Hf2GaC (R3m), Si substituting for Ga, 1 in 7 by r²SCAN → lattice constant a 3.266 Å, lattice constant c 20.96 Å, mean distance from the doped site to its 13 nearest neighbours 3.154 Å, change in volume per atom -0.743 %